Computed values

aqueous [LaF4(H2O)3]⁻, pentagonal bipyramidal, singlet by B3LYP-D4/C-PCM with 12 explicit outer waters -> La–F bond length (avg.) 2.433 Å, average La–OH₂ bond length 2.685 Å, number of H-bonds donated by the solute to the outer waters 6, number of solute–outer water hydrogen bonds with the solute as acceptor 13